First-principles data

magnesium and tantalum co-doped zinc blende GaN, 16.7 at.% Mg and 8.33 at.% Ta on the cation sublattice (fully relaxed Ga36Mg8Ta4N48 supercell, one special quasi-random structure) was studied in r²SCAN+rVV10, where its mean Bader charge of Ga equals 1.64 e, its mean Bader charge of Ta equals 2.48 e, its mean Bader charge of Mg equals 1.69 e and its mean Bader charge of N equals -1.71 e.

Within r²SCAN+rVV10, gallium and phosphorus co-doped tetragonal-phase Hf0.5Zr0.5O2 (P42/nmc), at 6.25% and 6.25% of cation sites, respectively (fully relaxed Hf14Zr14Ga2P2O64 supercell, one special quasi-random structure) (remark: the tetragonal cell is distorted, and is tetragonal only on average) is found to have a mean Bader charge of Ga of 2.01 e, a mean Bader charge of Hf of 2.73 e, a mean Bader charge of Zr of 2.70 e, a mean Bader charge of P of 3.87 e and a mean Bader charge of O of -1.37 e.